First-principles data

Calculations on Be2Pb3S5 (space group R-3m) with rev-vdW-DF2 (remark: doubtful: it includes the strain energy of another functional's geometry) yield an E_form of -0.52 eV per atom. Calculations on AgSnSr (space group P63/mmc) with MACE-MPA-0 (machine-learned potential) yield an E_form of -0.49 eV per atom. With PBEsol, we obtain for NbMoPt6 (space group P-6m2) an E_form of -0.47 eV per atom. Calculations on Na4P2Ra (space group R-3m) with PET-MAD-S 1.6+D3(BJ) (machine-learned potential) yield an E_form of -0.65 eV per atom.